Simulation summary

RbCoF3 (Pm-3m); PBE0 (remark: in its own antiferromagnetic order); net spin moment 0.00 μB/atom